First-principles data

When the recoil ejection of HfF from the surface of initially bare amorphous HfO₂, with O replaced by 2 F at 10.0 per nm² (Hf at z_top − 3.39 Å (z_top = highest atom), HfF kicked as one unit along the outward normal with its shared ligands, bonded to the surface via 3 Hf-O, 2 Hf-F and 1 F-Hf, A = 1.19 nm², T = 0 K, 18.36 eV recoil, single trajectory, fragment = kicked atoms + ligands that went with them − any that came off) is calculated with r²SCAN molecular dynamics (remark: may be off, as the trajectory didn't conserve energy well; a learned potential made the glass), the sphere-projected magnetic moment of the leaving fragment at 129.86 fs is 0.00 μ_B, the sphere-projected magnetic moment of the leaving fragment at 157.31 fs is 0.00 μ_B, the sphere-projected magnetic moment of the leaving fragment at 187.69 fs is 0.00 μ_B, the sphere-projected magnetic moment of the leaving fragment at 219.02 fs is 0.00 μ_B, the sphere-projected magnetic moment of the leaving fragment at 255.69 fs is 0.00 μ_B and the sphere-projected magnetic moment of the leaving fragment at 296.16 fs is 0.00 μ_B.